DFT-PBEsol predicts that Ba3SrSe3Te (Pmmm) has a cell volume per atom of 35.6 Å³/atom.
hybrid DFT (HSE06) gives Cl substituting for N in SiC2N4 (Pn-3m) (1 in 16) (remark: doubtful: two programs disagree under PBEsol) a relative variation of the volume per atom of 0.988 %.
hybrid DFT (HSE06) gives TiHf₂NbC₄ (R3m) a calculated electronic band gap of 0.00 eV.
r2SCAN+SOC gives v(Hf)⁰ in Hf₂Ru₆C (Fm3̄m) (36-atom supercell, referenced to the pure elements) a formation enthalpy of 5.98 eV.
DFT (r2SCAN) predicts that Ba2SrMg (P4/mmm) has a unit cell dimension a of 4.391 Å and a cell length c of 10.81 Å.
rVV10 gives P(S) (next to 3 Mo) in TaMoSSe₃ (P3m1) (sublattice concentration 1/6) a substitutional energy of 1.55 eV.
HSE06+D3(BJ) predicts that P(Se) in Zr₂S₃Se (C2/m) (sublattice concentration 1/6) has a calculated largest eigenvalue gap in the neighborhood of the Fermi level of 1.171 eV and a calculated energy gap between occupied and unoccupied states of 0.000 eV.
DFT-PBEsol predicts that the (11-20) surface of LiLuTe2 (P-3m1) (4.2 Å film) has a calculated minimum direct energy gap of 1.685 eV.